Computed values

crystal; space group; system; theory; remark; net magnetization [Bohr magnetons per atom]
FeNi4Pd(110) slab; C2/m, monoclinic; film thickness 6.4 Å; HSE; doubtful: the cells may be in different spin or electronic states, so their differences needn't come from the stated change; 1.2